Q: What does r2SCAN give for Ti$_3$Ge (space group I$\bar{4}$) (no spin)?
A: The ΔE$_f$ is -0.49 eV per atom.

Q: What does r2SCAN give for U$_3$Si$_5$ (space group P$\bar{6}$2m) (no spin)?
A: The ΔE$_f$ is -0.21 eV per atom.
Experiment gives U3Si5 (hexagonal, P6/mmm) a formation enthalpy of -354 kJ/mol, or -0.459 eV/atom.

Task: estimate the r²SCAN0 result for Sr$_7$MgZr$_8$(BO$_3$)$_{16}$ (space group R$\bar{3}$) (no spin).
Answer: ΔE$_f$ -3.20 eV per atom

Task: estimate the HSEsol result for Mg$_{15}$Cd$_9$Te$_8$Se$_{16}$ (space group P1) (no spin).
Answer: ΔE$_f$ -1.05 eV per atom

Q: What does r2SCAN give for tetragonal Mn$_2$Sb (space group P4/nmm)?
A: The ΔE$_f$ is -0.17 eV per atom.
Measurements on it find a formation enthalpy of -7.8 kcal/mol, or -0.113 eV/atom (298 K).

Q: What does r²SCAN+rVV10 give for ZrGeTe$_4$ (space group Cmc2$_1$)?
A: The ΔE$_f$ is -0.60 eV per atom.

Q: What does HSEsol give for Mg$_3$Zn$_{12}$GeTe$_{16}$ (space group I$\bar{4}$m2)?
A: The ΔE$_f$ is -0.59 eV per atom.

Q: What does r²SCAN+rVV10 give for HoMnO4 (space group I41/amd)?
A: The ΔE$_f$ is -2.70 eV per atom.